DFT results

Within r2SCAN, the (100) surface of Ba7PdW8O32 [P1] (remark: may be polar) is found to have a surface formation energy of 0.5 J m-2. Within r2SCAN, the (110) surface of Ba2In2O5 [Ima2] (remark: may be polar) is found to have a surface formation energy of 1.3 J m-2. monoclinic Y2O2(TeO3) [#14] was studied in r2SCAN, where its elastic shear modulus equals 40 GPa and its elastic modulus equals 98 GPa. GaIr2O6 [P-421m] was studied in r2SCAN, where its magnetic moment equals 0.0 μB/atom.